Calculated properties

With DFT (r2SCAN), we obtain for BaAl2Te4 (P4/nbm) an electronic contribution to the dielectric constant of 6.19. Calculations on PtBr2 (P21/c) with hybrid DFT (HSE06) yield a calculated min. direct gap of 2.24 eV. Calculations on CsSnSb (Imm2, orthorhombic) with r²SCAN+rVV10 yield an average volume per atom of 40.4 Å³ per atom. With r²SCAN+rVV10, we obtain for LiScTe2 (P-3m1, trigonal) an εs of 20.1. Calculations on ordered TlI0.25Cl0.75 (Im-3m, cubic) with r²SCAN+rVV10 (remark: without LO-TO splitting) yield a highest optical phonon frequency at Γ of 92 cm⁻¹. Calculations on HfTiNi (Ima2) with DFT (r2SCAN) yield a ħω_p (minimum over directions) of 1.53 eV, a largest plasma energy ħω_p along any direction of 2.23 eV, a vF (rms) of 1.75 10⁵ m/s, a resistivity × mean free path (ρλ) of 27.0 10⁻¹⁶ Ω m², a ρ × λ (best axis) of 19.0 10⁻¹⁶ Ω m² and a resistivity scaling figure of merit ρ0 × λ (worst axis) of 37.3 10⁻¹⁶ Ω m². With DFT (r2SCAN), we obtain for Sr3O2(O2) (C2/m, monoclinic) a high-frequency dielectric constant ε∞ (r2SCAN) of 3.41. Calculations on LaRh2Ge7 (Cmcm, orthorhombic) with DFT (r2SCAN) yield an E_form of -0.38 eV per atom.